Simulation summary

Compound & Space group & Theory & Result \\
\hline
cubic Dy$_{4}$PdGa$_{12}$ & #229 & r2SCAN meta-GGA & states at the Fermi level per eV per atom of its element (Dy 5d) 0.23; states at the Fermi level per eV per atom of its element (Pd 4d) 0.083; states at the Fermi level per eV per atom of its element (Ga 4s) 0.052; states at the Fermi level per eV per atom of its element (Ga 4p) 0.12 \\
EuOs2P2 & I4/mmm & r²SCAN+U & mean spins with what they induce (Eu) 6.97 μB \\